Simulation summary

Crystal	Case	Theory	Remark	ΔE vs. AbbA BaB stacking [meV per unit cell]	Vertical distance between the nearest atomic planes of adjacent layers [Å]	Electrostatic potential difference (vacuum above minus vacuum below) [mV]
antiparallel bilayer of H-WTe2 on GaS in AbbA AcA stacking	stacking order: bottom → top, anions: uppercase, in-plane lattices: strained to match	LDA	not checked against measurements	67.98	3.922	10.5